DFT results

With PBEsol+DMFT, we obtain for RuTaSb (space group F-43m) a maximum long-time d-shell magnetic moment in the paramagnetic phase of 0.023 μ_B and an instantaneous d-shell moment (maximum over sites) of 1.439 μ_B.

Calculations on NiCdC2O6 (space group R-3) ((0001) plane strained biaxially by +1%) with PBEsol+DMFT yield a maximum long-time d-shell magnetic moment in the paramagnetic phase of 1.882 μ_B and an instantaneous d-shell moment (maximum over sites) of 1.913 μ_B.

Calculations on Nb2FeSr3O9 (space group P-3m1) with PBEsol+DMFT yield a maximum long-time d-shell magnetic moment in the paramagnetic phase of 3.781 μ_B and an instantaneous d-shell moment (maximum over sites) of 3.818 μ_B.

Calculations on In2AgAuNi (space group P3m1) with PBEsol+DMFT yield a maximum long-time d-shell magnetic moment in the paramagnetic phase of 0.101 μ_B, an instantaneous d-shell moment (maximum over sites) of 0.976 μ_B and a quasiparticle mass enhancement factor m*/m_b of 1.258.

Calculations on RhLiS2 (space group P-3m1) (sheared by +4.5% between the [0001] and [1-100] axes) with PBEsol+DMFT yield a maximum long-time d-shell magnetic moment in the paramagnetic phase of 0.000 μ_B and an instantaneous d-shell moment (maximum over sites) of 1.160 μ_B.

With PBEsol+DMFT, we obtain for Nb2CuO6 (space group P-1) (remark: not the ground state) a maximum long-time d-shell magnetic moment in the paramagnetic phase of 0.829 μ_B and an instantaneous d-shell moment (maximum over sites) of 0.935 μ_B.

With PBEsol+DMFT, we obtain for Ni4CoMn (space group Pmm2) a maximum long-time d-shell magnetic moment in the paramagnetic phase of 3.393 μ_B and an instantaneous d-shell moment (maximum over sites) of 3.589 μ_B.

Calculations on PdIrSr2N2 (space group Pmmm) with PBEsol+DMFT yield a maximum long-time d-shell magnetic moment in the paramagnetic phase of 0.067 μ_B, an instantaneous d-shell moment (maximum over sites) of 0.743 μ_B and a quasiparticle mass enhancement factor m*/m_b of 1.030.

Calculations on LiRuCl6 (space group P-1) with PBEsol+DMFT yield a maximum long-time d-shell magnetic moment in the paramagnetic phase of 2.274 μ_B and an instantaneous d-shell moment (maximum over sites) of 2.628 μ_B.

With PBEsol+DMFT, we obtain for B2 RuGa (space group Pm-3m) a maximum long-time d-shell magnetic moment in the paramagnetic phase of 0.162 μ_B, an instantaneous d-shell moment (maximum over sites) of 1.469 μ_B and a quasiparticle mass enhancement factor m*/m_b of 1.237.

Calculations on Al2PtNi (space group I-4m2) with PBEsol+DMFT yield a maximum long-time d-shell magnetic moment in the paramagnetic phase of 0.024 μ_B, an instantaneous d-shell moment (maximum over sites) of 0.956 μ_B and a quasiparticle mass enhancement factor m*/m_b of 1.121.

With PBEsol+DMFT, we obtain for Fe2Mn2YGdSi4 (space group C222) a maximum long-time d-shell magnetic moment in the paramagnetic phase of 2.024 μ_B and an instantaneous d-shell moment (maximum over sites) of 2.611 μ_B.

With PBEsol+DMFT, we obtain for BaFeCoP2 (space group I-4m2) a maximum long-time d-shell magnetic moment in the paramagnetic phase of 0.165 μ_B, an instantaneous d-shell moment (maximum over sites) of 1.705 μ_B and a quasiparticle mass enhancement factor m*/m_b of 1.235.

Calculations on ZnCo2Nb (space group Fm-3m) ((001) plane strained biaxially by +2.4%) with PBEsol+DMFT yield a maximum long-time d-shell magnetic moment in the paramagnetic phase of 0.365 μ_B, an instantaneous d-shell moment (maximum over sites) of 1.736 μ_B and a quasiparticle mass enhancement factor m*/m_b of 1.678.

Calculations on SnVSSe3 (space group Cm) (at the lattice parameters of ZrSnSSe3) with PBEsol+DMFT yield a maximum long-time d-shell magnetic moment in the paramagnetic phase of 1.163 μ_B, an instantaneous d-shell moment (maximum over sites) of 2.012 μ_B and a quasiparticle mass enhancement factor m*/m_b of 2.296.

Calculations on VNbCN (space group R-3m) with PBEsol+DMFT yield a maximum long-time d-shell magnetic moment in the paramagnetic phase of 0.187 μ_B, an instantaneous d-shell moment (maximum over sites) of 1.752 μ_B and a quasiparticle mass enhancement factor m*/m_b of 1.219.

Calculations on Ir3NbSi4 (space group R3) with PBEsol+DMFT yield a maximum long-time d-shell magnetic moment in the paramagnetic phase of 0.079 μ_B, an instantaneous d-shell moment (maximum over sites) of 1.689 μ_B and a quasiparticle mass enhancement factor m*/m_b of 1.028.

Calculations on BiIrTi (space group F-43m) with PBEsol+DMFT yield a maximum long-time d-shell magnetic moment in the paramagnetic phase of 0.000 μ_B and an instantaneous d-shell moment (maximum over sites) of 1.576 μ_B.

Calculations on VRbCl3 (space group P63/mmc) (at the lattice parameters of CsVCl3) with PBEsol+DMFT yield a maximum long-time d-shell magnetic moment in the paramagnetic phase of 2.951 μ_B and an instantaneous d-shell moment (maximum over sites) of 3.026 μ_B.

With PBEsol+DMFT, we obtain for La2PdZnO6 (space group R-3) a maximum long-time d-shell magnetic moment in the paramagnetic phase of 0.000 μ_B and an instantaneous d-shell moment (maximum over sites) of 1.107 μ_B.

Calculations on C15 NbCo2 (space group Fd-3m) (+1% biaxial strain in the (001) plane) with PBEsol+DMFT yield a maximum long-time d-shell magnetic moment in the paramagnetic phase of 0.268 μ_B, an instantaneous d-shell moment (maximum over sites) of 1.756 μ_B and a quasiparticle mass enhancement factor m*/m_b of 1.417.

With PBEsol+DMFT, we obtain for Rh3YB2 (space group P6/mmm) a maximum long-time d-shell magnetic moment in the paramagnetic phase of 0.048 μ_B, an instantaneous d-shell moment (maximum over sites) of 1.247 μ_B and a quasiparticle mass enhancement factor m*/m_b of 1.064.

Calculations on Ni2As2O7 (space group C2/m) (external pressure of 15 GPa) with PBEsol+DMFT yield a maximum long-time d-shell magnetic moment in the paramagnetic phase of 1.877 μ_B and an instantaneous d-shell moment (maximum over sites) of 1.913 μ_B.

Calculations on NiLaAs (space group P63/mmc) with PBEsol+DMFT yield a maximum long-time d-shell magnetic moment in the paramagnetic phase of 0.029 μ_B, an instantaneous d-shell moment (maximum over sites) of 0.985 μ_B and a quasiparticle mass enhancement factor m*/m_b of 1.134.

With PBEsol+DMFT, we obtain for NbLuSe4 (space group P2/c) a maximum long-time d-shell magnetic moment in the paramagnetic phase of 0.055 μ_B and an instantaneous d-shell moment (maximum over sites) of 1.659 μ_B.

Calculations on LuFeO3 (space group R-3c) with PBEsol+DMFT yield a maximum long-time d-shell magnetic moment in the paramagnetic phase of 4.640 μ_B and an instantaneous d-shell moment (maximum over sites) of 4.673 μ_B.

Calculations on FeB-type TiSi (space group Pnma) ((001) plane strained biaxially by -1%) with PBEsol+DMFT yield a maximum long-time d-shell magnetic moment in the paramagnetic phase of 0.039 μ_B, an instantaneous d-shell moment (maximum over sites) of 1.638 μ_B and a quasiparticle mass enhancement factor m*/m_b of 1.135.

With PBEsol+DMFT, we obtain for NbFeSr2O6 (space group Fm-3m) (remark: not the ground state) a maximum long-time d-shell magnetic moment in the paramagnetic phase of 4.664 μ_B and an instantaneous d-shell moment (maximum over sites) of 4.696 μ_B.

Calculations on B2 CoAl (space group Pm-3m) (+3.6% shear strain between [110] and [001]) with PBEsol+DMFT yield a maximum long-time d-shell magnetic moment in the paramagnetic phase of 0.132 μ_B, an instantaneous d-shell moment (maximum over sites) of 1.315 μ_B and a quasiparticle mass enhancement factor m*/m_b of 1.388.

Calculations on NiTi3 (space group P4/mmm) with PBEsol+DMFT yield a maximum long-time d-shell magnetic moment in the paramagnetic phase of 0.166 μ_B, an instantaneous d-shell moment (maximum over sites) of 1.671 μ_B and a quasiparticle mass enhancement factor m*/m_b of 1.226.

Calculations on alpha-Sr2VO4 (space group I4/mmm) with PBEsol+DMFT yield a maximum long-time d-shell magnetic moment in the paramagnetic phase of 0.691 μ_B, an instantaneous d-shell moment (maximum over sites) of 1.576 μ_B and a quasiparticle mass enhancement factor m*/m_b of 2.134.

With PBEsol+DMFT, we obtain for Ir2Ti2La (space group Fmmm) a maximum long-time d-shell magnetic moment in the paramagnetic phase of 0.154 μ_B, an instantaneous d-shell moment (maximum over sites) of 1.578 μ_B and a quasiparticle mass enhancement factor m*/m_b of 1.097.